DFT results

With PBEsol+D3, we obtain for rhombohedral Te$_{2}$P$_{2}$Se (space group R-3m, rhombohedral) a shear modulus (Hill average) of 33.75 GPa, a Young's modulus (Hill average) of 83.19 GPa, an elastic constant C11 of 129.7 GPa, an elastic constant C12 of 28.61 GPa and an elastic constant C13 of 29.36 GPa.

Calculations on cubic HfTa$_{3}$P$_{4}$ (space group Pm-3m, cubic) with PET-OMAD-S (machine-learned potential) yield a shear modulus (Hill average) of 63.02 GPa, a Young's modulus (Hill average) of 169.8 GPa, an elastic constant C11 of 392.2 GPa, an elastic constant C12 of 82.18 GPa, an elastic constant C44 of 30.92 GPa and a Poisson's ratio (Hill average) of 0.347.